DFT results

With HSE06 (relaxed in HSE06), we obtain for low-density amorphous InGaZnO4 (4.75 g/cm³) with one O atom replaced by N (oxygen position formerly bound to one gallium (1.82 Å) and two indium atoms (2.06, 2.11 Å)) (remark: a learned potential made the glass; not checked against measurements, and a related check on crystals missed; one site in one model) a (+1/0) level's depth below the conduction band minimum of 0.94 eV, a (0/-1) level's depth below the conduction band minimum of 0.46 eV, a (+1/-1) level relative to the valence band maximum of 2.07 eV, a (+1/0) level relative to the valence band maximum of 1.83 eV and a (0/-1) level relative to the valence band maximum of 2.31 eV.